Calculated properties

Calculations on Ca2ScPt7P3 (space group I-4m2) with r²SCAN yield a lattice constant a of 4.039 Å and a lattice constant c of 27.15 Å. With HSE06, we obtain for the (001) surface of YNi4As2 (space group P42/mnm) (3.7 Å film) (remark: doubtful: it includes the strain energy of another functional's geometry) a surface energy of 1.5 J/m2.